DFT results

1. AlB5N6 (P-62m): HSE06@PBE theoretical band-gap energy 5.20 eV
2. tetragonal Zr2CuSe4 (I4_1/amd, tetragonal), neutral Cu_Se, 28-atom simulation cell: DFT (PBE) DOS near EF (about ±0.4 eV) 0.429 states/eV per atom
3. SnBiSbTe4, Al_Sn in a sheet, substituted fraction x = 1/4: DFT (PBE) unit-cell parameter a 4.389 Å, thickness excluding van der Waals radii 11.17 Å, average nearest-neighbor distance at the 6-coordinate dopant site 2.964 Å, areal strain based on area per atom -0.497 %
4. monoclinic ordered In0.75Ga0.25Se (P2_1/m, monoclinic), freestanding sheet, 2 layers thick: PBEsol+D3 EA 4.58 eV
5. orthorhombic Ta3CN2(010) surface (Amm2, orthorhombic), 9.0 Å thick film: PET-MAD-S 1.6 (machine-learned potential) surface energy per unit area 3.49 J/m2
6. soluble anhydrite (calcium sulfate) (P6_222, hexagonal), neutral Va_S, 36-atom simulation cell: DFT (PBEsol) mean radial displacement of the defect's first coordination shell (positive outward) -0.281 Å, largest host-atom relaxation distance 2.693 Å
7. Na2HgO2, slab cut parallel to the (110) plane, approx. thickness 7 Å, Cu instead of the outermost Hg: PBE+U magnetic moment per atom 0.13 Bohr magnetons per atom
8. MnPtSb (F-43m), neutral Mn vacancy, 24-atom cell: DFT (PBEsol) mean radial displacement of the defect's first coordination shell (positive outward) 0.074 Å, largest host-atom relaxation distance 0.074 Å
9. orthorhombic YSc2AlN4 (Pmmm, orthorhombic): PBE+D2 (remark: doubtful: the cell and its end members may not have kept one structure) ΔE_mix vs. Pmmm YSc3N4 and Pmmm YAl3N4 10.93 meV per atom
10. double perovskite cesium silver indium bromide: DFT (PBEsol) average volume per atom 32.5 Å3/atom
11. cubic ordered Al0.25Ga0.75Sb (P-43m, cubic): r2SCAN meta-GGA unit-cell parameter a 6.147 Å, calculated density 5.170 g/cm³, ⟨dNN⟩ 2.661 Å, mean interatomic distance between aluminum and its 4 nearest neighbouring atoms 2.669 Å
12. monoclinic ScBiSb2Te6 (Pm, monoclinic), freestanding sheet, 2 layers thick: PBE+D3(BJ) theoretical band-gap energy 0.37 eV